Computed values

We ran TASK on r2SCAN geometries on heavily In-doped diamond (Fd-3m, doping concentration 5.5 × 10²¹ cm⁻³, 3.12% of C lattice sites) (non-SOC calculation, ordered array of neutral impurities, host at its undoped r2SCAN lattice constants) (remark: not checked against measurements; its carriers are neither clearly free nor bound; the valence band edge is ill-defined) and found that its calculated mean energy of the third-lowest impurity band in the gap (above the valence band edge) is 0.80 eV, its calculated bottom of the third-lowest impurity band in the gap (above the valence band edge) is 0.26 eV, its calculated top of the third-lowest impurity band in the gap (above the valence band edge) is 1.48 eV, its filling of the third-lowest impurity band in the gap is 59 %, its share on In of the third-lowest impurity band in the gap is 24 % and its share on In's neighbors of the third-lowest impurity band in the gap is 35 %.